First-principles data

## alpha-O<sub>6</sub>P<sub>2</sub>Zn (C2/c), Dy replacing Zn, defect formation energy minimized over growth conditions
r2SCAN with HSE06 band edges results
formation energy at the VBM for charge state +1: -2.57 eV
formation energy at the VBM for charge state 0: 3.47 eV
formation energy at the VBM for charge state -1: 7.87 eV

## monoclinic I<sub>6</sub>K<sub>2</sub>Te (P2<sub>1</sub>/c), Sr replacing K, in equilibrium with the host's decomposition products
r2SCAN+rVV10 with HSE06 band edges results
remark: further charges may be stable
formation energy at the VBM for charge state +1: -0.71 eV
formation energy at the VBM for charge state 0: 0.67 eV
formation energy at the VBM for charge state -1: 2.97 eV

## orthorhombic O<sub>4</sub>SrY<sub>2</sub> (Cmcm), La replacing Sr, defect formation energy minimized over growth conditions
r2SCAN with HSE06 band edges results
formation energy at the VBM for charge state +1: -4.28 eV
formation energy at the VBM for charge state 0: 0.39 eV

## rhombohedral Al<sub>7</sub>GaO<sub>12</sub> (R-3), Mg replacing Ga, defect formation energy minimized over growth conditions
r2SCAN with HSE06 band edges results
remark: further charges may be stable
formation energy at the VBM for charge state +1: 2.45 eV
formation energy at the VBM for charge state 0: 1.94 eV
formation energy at the VBM for charge state -1: 3.46 eV